DFT results

r²SCAN+rVV10 gives BaCaZn (#63) a magnetic moment of 0.00 Bohr magnetons per atom. r²SCAN+rVV10 gives a-B–N (60 at.% B and 40 at.% N, 2.316 g/cm3) (remark: a learned potential made the glass; the Young's modulus, mean coordination and mean bond length missed their lab checks) a pressure P of -0.512 GPa. r²SCAN with spin–orbit coupling gives Co3Ni2Rh2 (#12) a magnetocrystalline anisotropy energy per unit volume of 0.63 MJ/m³, a magnetic anisotropy energy (MAE) of 0.065 meV per magnetic atom, a μ₀H_K of 1.2 T, a hardness parameter κ of 0.67 and a BH_max limit of 349 kJ/m³. r²SCAN with HSE06 band edges gives V on Al's site in kyanite (Al2SiO5) (P-1) (site 2i at 0.45 0.7 0.7) a (2+/1+) thermodynamic transition level above the valence band edge of 1.31 eV, a (2+/1+) thermodynamic transition level below the conduction band edge of 6.39 eV, a (1+/0) thermodynamic transition level above the valence band edge of 2.73 eV, a (1+/0) thermodynamic transition level below the conduction band edge of 4.97 eV, a (0/1-) thermodynamic transition level above the valence band edge of 5.12 eV and a (0/1-) thermodynamic transition level below the conduction band edge of 2.58 eV.